DFT-PBE gives cadmium zinc sulfide (CdZn$_{2}$S$_{3}$) (Imm2, no. 44) (-0.5% equibiaxial strain in (100)) a maximum first-shell bond length around sulfur of 2.555 Å and a strain along the (100) plane normal of 0.400 %.

PBE+D3(BJ) gives molybdenum rhenium sulfide (MoReS$_{4}$) (Cm, no. 8) (+2.4% strain applied along the [010] axis) a maximum first-shell bond length around sulfur of 2.432 Å and a mean strain normal to the load axis of -0.731 %.